DFT results

* Ni-Pt-Au-Ag compound NiPtAu2Ag4 (Pm), +3% biaxial strain parallel to (001), zero out-of-plane strain: DFT-r2SCAN mean NN distance 2.809 Å, min. Au–1NN distance 2.741 Å, first-shell Au bond distance (max.) 2.989 Å